r²SCAN predicts that chlorine replacing oxygen (ClO) in melilite-type Ge2MnOS6Sr2 (1-in-4 replacement) (remark: not the ground state) has a net spin moment of the cell of 19 μB and a largest spin moment on one atom of 4.278 μB.

r2SCAN+D3(BJ) predicts that H substituting for O (next to 1 Ge) in Bi2Ge3O9 (space group P63/m) (1 in 18) has a net spin moment of the cell of 1 μB and a largest spin moment on one atom of 0.151 μB.

SOGGA predicts that gold replacing zinc (AuZn) in ilmenite-type GeO3Zn (space group R-3, No. 148) (1-in-8 replacement) has a net spin moment of the cell of 0.998 μB and a largest spin moment on one atom of 0.505 μB.

r²SCAN predicts that a neutral missing copper atom (VCu) (site 3 of 3) in Cu3O4Ti (space group P2/m, No. 10) (32 atoms/cell) has a net spin moment of the cell of 2.929 μB and a largest spin moment on one atom of 0.732 μB.

SCAN+rVV10 gives titanium replacing scandium (TiSc) in B2 CoSc (1-in-16 replacement) (remark: doubtful: the moment doesn't fit the electron count, so bands are partly filled on this k-mesh) a net spin moment of the cell of 6.788 μB and a largest spin moment on one atom of 1.147 μB.

BEEF-vdW gives Cu substituting for Cd in Ag2CdSiSe4 (space group I-42m) (1 in 4) (remark: doubtful: the moment doesn't fit the electron count, so bands are partly filled on this k-mesh) a net spin moment of the cell of 0.694 μB and a largest spin moment on one atom of 0.142 μB.

PBEsol+U predicts that gallium replacing vanadium (Ga_V) in palmierite-type O8Sr3V2 (1-in-4 replacement) (remark: doubtful: the moment doesn't fit the electron count, so bands are partly filled on this k-mesh) has a net spin moment of the cell of 0.749 μB and a largest spin moment on one atom of 0.260 μB.

HISS gives a neutral missing oxygen atom (Va_O) (site 2 of 2) in AlO6ScV2 (space group R3, No. 146) (40 atoms/cell) a net spin moment of the cell of 16 μB and a largest spin moment on one atom of 1.696 μB.

DFT-LDA gives Sn substituting for Ir in Ca4IrO6 (space group R-3c) (1 in 4) a net spin moment of the cell of 3 μB and a largest spin moment on one atom of 0.596 μB.

GGA-PBEsol gives a neutral Rb-on-Ag antisite in Rb2AgCrCl6 (space group Fm-3m) (40-atom cell) a net spin moment of the cell of 12 μB and a largest spin moment on one atom of 2.768 μB.

PBEsol+D3 gives arsenic replacing selenium (AsSe) (next to 4 Cd) in Cd3Hg3S4Se2 (space group P3m1, No. 156) (1-in-6 replacement) (remark: doubtful: the moment doesn't fit the electron count, so bands are partly filled on this k-mesh) a net spin moment of the cell of 0.540 μB and a largest spin moment on one atom of 0.184 μB.

r2SCAN+D4 gives a neutral cadmium-on-silicon antisite defect (CdSi) in Cd2O4Si (space group Fddd, No. 70) (28 atoms/cell) a net spin moment of the cell of 2 μB and a largest spin moment on one atom of 0.323 μB.

r²SCAN predicts that In substituting for Pt in K3PtH5 (space group P4/mbm) (1 in 4) has a net spin moment of the cell of 0.999 μB and a largest spin moment on one atom of 0.018 μB.

PBEsol+SOC predicts that iron replacing manganese (FeMn) in CaMnSe3Sr (space group Cmcm, No. 63) (1-in-6 replacement) (remark: not the ground state) has a net spin moment of the cell of 28.99 μB, a largest spin moment on one atom of 4.118 μB and a largest orbital moment on one atom, in size of 0.120 μB.

GGA-PBEsol gives Sn substituting for As in In3AsS3 (space group P1) (1 in 4) (remark: doubtful) a net spin moment of the cell of 0.159 μB and a largest spin moment on one atom of 0.022 μB.

GGA-PBEsol gives a neutral missing boron atom (VB) in BK3P2 (space group C2/c, No. 15) (24 atoms/cell) a net spin moment of the cell of 1 μB and a largest spin moment on one atom of 0.174 μB.

SOGGA gives Nb substituting for Sn in Ag2ZnSnS4 (space group I-42m) (1 in 4) (remark: doubtful: the moment doesn't fit the electron count, so bands are partly filled on this k-mesh) a net spin moment of the cell of 0.777 μB and a largest spin moment on one atom of 0.510 μB.

WC predicts that copper replacing vanadium (Cu_V) in scheelite-type O4VY (1-in-4 replacement) has a net spin moment of the cell of 4.002 μB and a largest spin moment on one atom of 0.933 μB.

GGA-PBEsol predicts that phosphorus replacing sulfur (PS) (site 1 of 2) in B2Ba2CaS6 (space group C2/m, No. 12) (1-in-18 replacement) has a net spin moment of the cell of 1 μB and a largest spin moment on one atom of 0.257 μB.

GGA-PBEsol gives a neutral missing potassium atom (VK) (10-fold site) in H5K3Mn (space group I4/mcm, No. 140) (36 atoms/cell) (remark: not the ground state) a net spin moment of the cell of 19 μB and a largest spin moment on one atom of 3.416 μB.

r²SCAN gives silicon replacing arsenic (SiAs) (site 3 of 6) in Al5As6In2Sb (space group R3m, No. 160) (x_Si = 16.7%) (remark: doubtful) a net spin moment of the cell of 0.101 μB and a largest spin moment on one atom of 0.059 μB.

r²SCAN predicts that iron replacing nickel (FeNi) in Mn3Ni2O8 (space group C2/m, No. 12) (1-in-8 replacement) has a net spin moment of the cell of 18 μB and a largest spin moment on one atom of 3.552 μB.

rVV10 predicts that arsenic replacing selenium (AsSe) (next to 3 Bi) in Bi2Ca2Se5 (space group P-3m1, No. 164) (x_As = 5%) (remark: doubtful: the moment doesn't fit the electron count, so bands are partly filled on this k-mesh) has a net spin moment of the cell of 0.553 μB and a largest spin moment on one atom of 0.130 μB.

GGA-PBEsol gives ruthenium replacing nickel (RuNi) in CuAu-type NiPt (1-in-16 replacement) (remark: doubtful) a net spin moment of the cell of 13.77 μB.